Task: estimate the GGA-PBEsol result for InCuO [No. 67].
Answer: lattice constant a 5.946 Å, density 6.320 g/cm^3 and mean nearest-neighbour distance 1.992 Å